DFT results

1. first intermediate of Si–O bond scission in SiF₃-OSi(OH)₃ (SiO₂ cluster model) by aqueous H₂F₃⁻, 3 further explicit waters, etchant at 1 mol/L, associative path; at this point: adduct: B3LYP-D4/C-PCM r(Si–O_leaving) 1.641 Å
2. fourth transition state in the aqueous cleavage of the Si-O bond of SiF3-OSiH3 (a cluster model of SiO2) by water (helped by NH3), 3 further explicit waters, etchant at 1 mol/L, associative path; at this point: 3 H transfers: B3LYP-D4/C-PCM r(Si–O_leaving) 1.807 Å, magnitude of the unstable-mode frequency 474 cm⁻¹
3. water-solvated Si(OH)₃-OAs(OH)₂, starting species, no attack yet on the dash-marked bond: B3LYP-D4/C-PCM r(Si–O_leaving) 1.640 Å
4. first transition state in the aqueous cleavage of the Si-O bond of SiH(OH)2-OSiH3 (a cluster model of hydrogen silsesquioxane) by water (helped by H3PO4), 3 further explicit waters, etchant at 1 mol/L, associative path; at this point: Si-O forms: B3LYP-D4/C-PCM r(Si–O_leaving) 1.669 Å, magnitude of the unstable-mode frequency 104 cm⁻¹, Si···O distance for the bond being formed 2.364 Å, entering group–reaction centre–leaving group angle 177 deg